Calculated properties

Task: estimate the r²SCAN+rVV10 result for KBiO3 [C2/m] (no spin).
Answer: ρ 5.67 g/cm^3 and crystal binding energy relative to isolated atoms 3.66 eV per atom

Q: What does r²SCAN give for As2MgO5 [P21/c]?
A: The ρ is 3.68 g/cm^3, the ΔE vs. competing phases is 11 meV/atom and the crystal binding energy relative to isolated atoms is 4.50 eV per atom.

Q: What does r²SCAN give for K2O7Pb2Ti2 [P-3]?
A: The ρ is 4.76 g/cm^3, the ΔE vs. competing phases is -3 meV/atom and the crystal binding energy relative to isolated atoms is 5.22 eV per atom.

Task: estimate the r²SCAN result for Ge4Mn5O18 [C2/m].
Answer: ρ 5.59 g/cm^3, ΔE vs. competing phases 5 meV/atom and crystal binding energy relative to isolated atoms 4.99 eV per atom

Task: estimate the r²SCAN+rVV10 result for In2KSe4Tl [P4/mcc].
Answer: ρ 5.88 g/cm^3, ΔE vs. competing phases 0 meV/atom and crystal binding energy relative to isolated atoms 3.31 eV per atom

Task: estimate the r²SCAN result for Ag2Se4W [I-42m].
Answer: ρ 6.00 g/cm^3, ΔE vs. competing phases 44 meV/atom and crystal binding energy relative to isolated atoms 3.69 eV per atom

Q: What does r²SCAN give for Al4C6HfSi2 [P-3m1]?
A: The ρ is 4.70 g/cm^3, the ΔE vs. competing phases is 71 meV/atom and the crystal binding energy relative to isolated atoms is 6.14 eV per atom.

Q: What does r²SCAN give for Ca3Ti2O7 [Cmc21]?
A: The ρ is 3.81 g/cm^3, the ΔE vs. competing phases is 11 meV/atom and the crystal binding energy relative to isolated atoms is 6.36 eV per atom.
In experiments on it, the density is 3.75 g/cm³ (annealed at 1200 C).